Computed values

Crystal; Space group; System; Theory; Remark; Result
rupture of the Si–N linkage of Si(NH2)3–N(SiH3)2 (a molecular model of silicon nitride) on reaction with the F⁻ ion in water; -; 3 further explicit waters, etchant at 1 mol/L, associative path; DLPNO-CCSD(T)/CBS//B3LYP-D4 plus ωB97M-V/SMD solvation; "this method missed its lab check; ωB97M-V's Si-N barriers are far below those from measured etch rates"; "Δ‡G at 25 °C (greatest increase from the reactants or any preceding local minimum) 88.2 kJ mol⁻¹; log10 of the Eyring rate constant per bond (s⁻¹) at 25 °C and 1 M etchant -2.7"
isolated neutral Re–Pb atom pair; -; lowest electronic state found, spin-unrestricted; scalar-relativistic r2SCAN; -; "number of spin-up minus spin-down electrons with the atoms 0.5 Å apart 1; number of spin-up minus spin-down electrons with the atoms 0.6 Å apart 1; number of spin-up minus spin-down electrons with the atoms 0.7 Å apart 1; number of spin-up minus spin-down electrons with the atoms 0.8 Å apart 1; number of spin-up minus spin-down electrons with the atoms 0.9 Å apart 1; number of spin-up minus spin-down electrons with the atoms 1 Å apart 1"
underdense amorphous InGaZnO4 of density 4.75 g/cm³; -; "O atom (of a hydroxyl; neighbours Ga at 1.96 Å (which has 4 O), In at 2.23 Å (5 O), Zn at 2.25 Å (4 O); H at 0.969 Å; 0.97 Å from the defect) at interstitial H (charge -1; as a hydroxyl; nearest metals Ga at 2.4 Å, Zn at 2.6 Å, In at 2.6 Å, Ga at 3.0 Å and Ga at 3.1 Å)"; DFT-r2SCAN; "not checked against measurements; a learned potential made the glass; metals trap two of the electrons, and in HSE06 such forms are almost never as stable as charge +1; includes a lasting rearrangement of the glass; without the cell's charged background, about 0.2 eV higher per unit of positive charge; with the core hole its sign may differ"; "initial-state O 1s binding energy relative to the average for oxygen in the defect-free film 1.12 eV; initial-state contribution to the O 1s binding energy shift, referenced to the same atom with no defect present 2.09 eV"
gas-phase reaction InCp + HF → InF + CpH; -; -; transition-state theory on ωB97M-V//PBE0-D3(BJ); "not checked against measurements; the barrier from the reactants' complex may be much higher"; "log10 of the pseudo-first-order rate constant in s⁻¹ at 100 Pa of co-reactant and 200 °C 0.7; log10 of the pseudo-first-order rate constant in s⁻¹ at 100 Pa of co-reactant and 300 °C 1.2; log10 of the pseudo-first-order rate constant in s⁻¹ at 100 Pa of co-reactant and 400 °C 1.5"
interstitial H in amorphous In-Ga-Zn oxide (In:Ga:Zn = 1:3:2); -; mean over samples; HISS; "a learned potential made the glass; not checked against measurements"; level depth EC − ε(+1/-1) with each charge at its own most stable site (charge -1 limited to the hydride form) -0.22 eV
Ru (ruthenium); Fm-3m, #225; calcium on a ruthenium site at a coherent twin boundary (CTB) on (111); PBEsol on r2SCAN geometries; "not checked against measurements; the reference site may not be converged"; "E_seg at the site nearest the fault plane, negative for binding 0.432 eV; minimum segregation energy among sites near the fault, negative if attractive -0.161 eV"
isolated Ni atom on suspended single-layer h-BN with a V_B defect whose 3 nearest-neighbour atoms are replaced by O; -; -; HSE06+rVV10 on r2SCAN+rVV10 geometries; "not checked against measurements; an electronic state is unsure; assumes that the spin changes freely"; cross-layer diffusion barrier starting at the landing site 1.84 eV
gaseous RuCp(allyl)(CO)⁺; -; doublet, cation of: (allyl)(carbonyl)(cyclopentadienyl)ruthenium; ωB97X-D3(BJ); -; ZPVE 4.556 eV
S at the Σ5 (310)[001] symmetric tilt grain boundary in fcc Rh; -; 1.09 solute atoms per nm²; DFT-r2SCAN; this method missed its lab check; E_seg at the most stable site (reference: most stable site in bulk Rh, negative = bound) -1.84 eV
Pca2₁ HfO2 with 12.5% Ti on the cation sites; -; (111) film at +2% biaxial strain, one quasi-random Hf28Ti4O64 cell; r2SCAN+rVV10; -; "density 9.647 g cm⁻³; effective infrared-active mode frequency 251 cm-1"
Pca2₁ ZrO2 with 6.25% Ce on the cation sites; -; (111) film at -1% biaxial strain, one quasi-random Zr30Ce2O64 cell, single domain, axis 1 the long one and 3 along the polarization as counted from fluorite; DFT-r2SCAN; not checked against measurements; "stiffness matrix element C11 368 GPa; stiffness matrix element C22 389 GPa; stiffness matrix element C33 379 GPa; stiffness matrix element C23 133 GPa; stiffness matrix element C13 116 GPa; stiffness matrix element C12 149 GPa"
Hf-Al compound HfAl; Cmcm, #63; Hf vacancy; DFT-PBEsol; the same calculation in r2SCAN missed its lab check on diffusion in compounds; "energy barrier for migration in the a direction, Em 1.73 eV; activation energy for diffusion along a (formation + migration), stoichiometric crystal at 300 °C 4.60 eV; c-axis migration barrier 1.73 eV; activation energy for diffusion along c (formation + migration), stoichiometric crystal at 300 °C 4.60 eV"
cluster of 5 Nb atoms on the bare TiN(100) surface; -; lowest flat-lying form; r2SCAN+rVV10; -; "minimum intra-cluster Nb-Nb bond length 2.48 angstrom; shortest adsorbate–N(surface) distance 2.02 angstrom; overall charge state of the cluster from Bader charge analysis 0.84 e; net Hirshfeld spin moment of the cluster 2.9 Bohr magnetons; cluster adhesion energy referenced to the unrelaxed gas-phase cluster in its supported shape (positive means bound) 14.13 eV"
the aqueous cleavage of the Si-N bond of Si(NH2)2(OH)-NH2 (a cluster model of silicon nitride) by water; -; 3 further explicit waters, in pure water, associative path; PBE0-D3(BJ)/SMD//B3LYP-D4; this method missed its lab check; "reactant-complex free energy at 25 °C, referenced to the free reactants 2.6 kJ mol⁻¹; G(TS1) − ΣG(isolated reactants) at 25 °C (Si–O bond formation and 2 H transfers) 49.2 kJ mol⁻¹; ΔG(separated reactants → intermediate adduct) at 25 °C -9.9 kJ mol⁻¹; G_rel(TS2) at 25 °C (Si–N bond rupture, isolated reactants = 0) -1.8 kJ mol⁻¹; Gibbs free energy change from the separated reactants to the product complex at 25 °C -64.8 kJ mol⁻¹"
TiAl (titanium aluminide); P4/mmm, #123; one O atom captured by the Ti monovacancy, O next to 2 Al and 3 Ti; r2SCAN+rVV10 on rescaled r2SCAN geometries; "not checked against measurements; run without spin, though r2SCAN would give the crystal moments"; "binding energy of interstitial oxygen to the vacancy excluding ZPE (positive for attraction) 0.50 eV; trapping energy of interstitial oxygen at the vacancy (positive if trapping is favourable, including r2SCAN zero-point energy) 0.52 eV"
amorphous 4:1:1 indium-gallium-zinc oxide; -; O atom (bonded to 1 In and 2 Ga at 1.81 to 2.35 Å), defect-free, quenched sample 2; LAK on r2SCAN geometries; "such values missed their lab check; a learned potential made the glass"; ¹⁷O C_Q 4.32 MHz
t-phase ZrO2 (P42/nmc) with 6.25% Y (cation-site basis) and 1.56% compensating O vacancies (O-site basis); -; clamped to the polar phase's (111) plane at +1% biaxial strain, in its own lowest orientation, one quasi-random Zr30Y2O63 cell; r2SCAN+rVV10; not checked against measurements; computed bandgap energy (counting any defect levels) 4.52 eV
gaseous GaMe2(NEtMe); -; name: (ethylmethylamido)dimethylgallium; ωB97M-V//ωB97X-D3(BJ); the ion is at best metastable; "proportion of Ga 4p character in the extra electron's orbital in the optimised anion structure 46 %; proportion of Ga 4s character in the extra electron's orbital in the optimised anion structure 16 %; proportion of H 1s character in the extra electron's orbital in the optimised anion structure 8 %; proportion of N 2p character in the extra electron's orbital in the optimised anion structure 7 %; proportion of C 2p character in the extra electron's orbital in the optimised anion structure 6 %; fraction of the relaxed anion's excess-electron orbital outside the occupied free-atom shells 14 %"
amorphous 1:1:2 indium-gallium-zinc oxide; -; "Zn atom (neighbours O at 1.91, 1.98, 2.17 and 2.20 Å; nearest metal In at 2.79 Å; 2.19 Å from the defect) at an O vacancy (charge +1; the missing O was bonded to 1 In and 2 Zn; nearest metals Zn at 1.7 Å, Zn at 2.2 Å, In at 2.2 Å, Zn at 2.8 Å and In at 3.2 Å)"; HSE06 on r2SCAN geometries; "not checked against measurements; a learned potential made the glass; it may ionize in a larger cell; the isotropic part lacks core polarization; this form is never the stable one in HSE06"; "a_iso(⁶⁷Zn) 33.9 MHz; principal ⁶⁷Zn HFCC (smallest in magnitude) 29.1 MHz; principal ⁶⁷Zn HFCC (middle in magnitude) 32.7 MHz; largest-magnitude principal value of the ⁶⁷Zn hyperfine tensor 39.9 MHz"
zinc-blende GaAs; F-43m; Si on Ga's site; r2SCAN with HSE06 band edges; this method missed its lab check; "highest thermodynamically stable charge state 1 e; q_min (lowest stable charge state) 0.00 e"
Mo (110), bare; -; "MoOCl4 adsorbed on a full inhibitor layer of bis(dimethylamino)dimethylsilane (bound by SiMe2(NMe2)2 → SiC6H17N2* + ½ H2; 2.0 per nm²), 1.54 nm² cell"; optB88-vdW//r2SCAN+rVV10; "not checked against measurements; the adsorbed precursor is ionized, so this holds only at about one per cell"; molecular ΔE_ads (negative for binding) -2.80 eV
CH4 adsorbed on bare α-quartz SiO2(0001), closed by siloxane bridges; -; coverage 0.70 per nm², intact; r2SCAN+rVV10; -; "sum of the net atomic Bader charges over the adsorbate 0.00 e; change in vacuum level on adsorption 0.01 eV"
amorphous Ga-Zn-O with Ga:Zn = 5:1; -; "O atom (bonded to 2 Ga and 1 Zn; 3.11 Å from the defect) at interstitial H (charge +1; as a hydroxyl; nearest metals Ga at 2.3 Å, Ga at 2.4 Å, Zn at 2.4 Å, Ga at 2.7 Å and Ga at 2.8 Å)"; DFT-r2SCAN; "such values missed their lab check; a learned potential made the glass"; "¹⁷O C_Q 5.76 MHz; asymmetry parameter η of the electric field gradient tensor 0.41"
amorphous 1:3:6 indium-gallium-zinc oxide; -; "Zn atom (bonded to 4 O; 3.46 Å from the defect) at an O vacancy holding two H (charge +2; as one H on metal and a hydroxyl; the missing O was bonded to 1 Ga and 3 Zn; nearest metals Ga at 1.7 Å, Zn at 2.0 Å, Zn at 2.1 Å, Zn at 2.4 Å and Ga at 3.3 Å)"; LAK on r2SCAN geometries; "such values missed their lab check; a learned potential made the glass; includes a lasting rearrangement of the glass"; ⁶⁷Zn C_Q 18.6 MHz